Computed values

| Crystal | Symmetry | System | Functional | Remark | Static k value |
|---|---|---|---|---|---|
| TiCu4Te4 | I-42m, no. 121 | P = 2 GPa | DFT-PBEsol | doubtful | 14.6 |